First-principles data

1. Ba3SrPd4Te4 (C2): DFT-HSE06 Ba–neighbour distance averaged over the 12 closest atoms 3.547 Å, Sr–neighbour distance averaged over the 12 closest atoms 3.531 Å
2. MgCo5Ga4 (P4/mmm), (101) surface, 11.2 Å film: r²SCAN+rVV10 (remark: doubtful) work function φ 4.1 eV
3. Sc2CuGa2 (P4/mbm), (100)-oriented surface, film thickness 9.7 Å: DFT-HSE06 work function φ 3.3 eV
4. MgCu2O4 (I41/amd): DFT-PBEsol calculated widest DOS gap near the Fermi level E_F 0.421 eV, calculated energy gap between occupied and unoccupied states 0.421 eV